Simulation summary

Task: estimate the r2SCAN meta-GGA result for tetragonal ThRe₂Al₂B in P4/mmm.
Answer: net moment 0.00 μB per atom

Task: estimate the HSE06 hybrid DFT result for AgMg$_{2}$InS$_{4}$ in No. 31.
Answer: net moment 0.00 μB per atom